Simulation summary

| formula | case | theory | remark | quadrupole coupling C_Q of ¹¹⁵In [MHz] |
|---|---|---|---|---|
| amorphous In-Ga oxide (In:Ga = 1:2) | In atom (bonded to 6 O at 2.11 to 2.29 Å) (the lower in coupling of 2 such), defect-free, quenched sample 5 | HSE06 on r2SCAN geometries | such values missed their lab check, which had only other elements; a learned potential made the glass | -139 |